First-principles data

Calculations on ordered Mg0.5Zn0.5S [Cc] with hybrid DFT (HSE06) yield a density of 3.005 g/cm³, a mean distance to the nearest neighbour of 2.374 Å, a lattice constant a of 13.56 Å, a lattice constant b of 7.839 Å, a lattice constant c of 6.782 Å and a β of the conventional cell of 109.4 °.
With SevenNet-l3i5 (machine-learned potential), we obtain for Pt5Ag [P-62m] a shear modulus (Hill average) of 48.38 GPa, a Young's modulus (Hill average) of 130.5 GPa, an elastic constant C11 of 180.0 GPa, an elastic constant C12 of 92.56 GPa, an elastic constant C13 of 127.4 GPa and an elastic constant C33 of 316.4 GPa.